DD-PBE0 on HSE06 geometries predicts that a $\mathrm{Ni_{Al}}$ center in α-alumina (charge 0, spin 1/2, about C1 symmetry, nucleus: Ni with 6 O at 1.87 to 2.01 Å, part of the defect and with the most spin) (remark: not checked against measurements) has a quadrupole coupling eQVzz/h of ⁶¹Ni of 60.3 MHz.